| compound | space group | method | remark | result |
|---|---|---|---|---|
| monoclinic C11H11NO4 | P2_1 | r2SCAN+rVV10 | - | density-of-states mass of conduction electrons 3.9 mₑ; N_C (300 K) 1.9e+20 cm^-3; splitting between the lowest and second-lowest conduction bands 0.18 eV; hole effective mass 10 mₑ; m*_DOS,h 6.2 mₑ; N_v at room temperature 3.9e+20 cm^-3 |
| tetragonal Pd7CuSb2 | I4/mmm | DFT-r2SCAN | - | palladium 4d occupation number per atom 9.4; occupied Pd 4d band centre relative to E_F -2.92 eV; copper 3d occupation number per atom 9.8; occupied Cu 3d band centre relative to E_F -1.96 eV; antimony 5s occupation number per atom 1.6; occupied Sb 5s band centre relative to E_F -10.20 eV |
| trigonal Ba2CaO3 | P-3m1 | DFT-r2SCAN | - | principal EFG component V_zz at the Ba site -9.75 ×10²¹ V/m²; η_Q(Ba) 0.00; abs(C_Q) for Ba 55.6 MHz; highest ν_NQR(Ba) 27.8 MHz; principal EFG component V_zz at the Ca site 2.44 ×10²¹ V/m²; η_Q(Ca) 0.00 |
| tetragonal Rh2WIn | P4/mmm | DFT-r2SCAN | - | perceptual lightness L* 81; color coordinate a* 0.00; b* coordinate in CIELAB colour space 4; C* 4 |
| rhombohedral Sc5C | R-3m | DFT-r2SCAN | metallic, and in good metals electrons carry most of the heat | K/μ 1.80; longitudinal acoustic velocity 6.24 km/s; shear sound velocity 3.52 km/s; mean acoustic wave velocity 3.92 km/s; Debye temperature 418 K; glass limit of κ_lat 0.95 W/m·K |
| monoclinic Sr2Ag2F7 | C2/m | r2SCAN shifted to the HSE06 gap | - | long-wavelength refractive index 1.95; high-frequency dielectric constant 3.79; long-wavelength refractive-index anisotropy 1.180; Δn(589 nm) 1.285; direct optical absorption onset E_onset at 1 μm⁻¹ 1.36 eV; calculated absorption onset relative to the band gap 0.00 eV |
| cubic TiIrAl3 | Pm-3m | DFT-r2SCAN | - | N(E_F) 0.51 per eV per atom |
| monoclinic NiPt | P2/m | DFT-r2SCAN | - | volume per atom 13.3 Å3/atom |
| tetragonal TiNb4Mn5 | P4/mmm | DFT-r2SCAN | - | elastic modulus c11 445 GPa; elastic modulus c12 114 GPa; elastic modulus c13 112 GPa; elastic modulus c33 441 GPa; elastic modulus c44 71.2 GPa; elastic modulus c66 75.5 GPa |
| triclinic Y4MgMn3O12 | P-1 | r2SCAN+U | - | effective mass of electrons 1.20 mₑ |
| orthorhombic Sc5Ga6Al | Immm | DFT-r2SCAN | - | Sc–Ga nearest-neighbor distance 2.82 Å; Sc–Al nearest-neighbor distance 2.85 Å |
| tetragonal Nb5AlSb2 | I4/mcm | DFT-r2SCAN | - | antimony 5p occupation number per atom 3.3; occupied Sb 5p band centre relative to E_F -4.36 eV |